r²SCAN+D3(BJ) predicts that silicon(IV) bromide (space group No. 14) (+1.5% [001] uniaxial strain) has a calculated band gap of 4.67 eV. DFT-PBEsol predicts that tungsten(VI) sulfide (space group No. 191) (at 2 gigapascals) has a calculated band gap of 0.00 eV.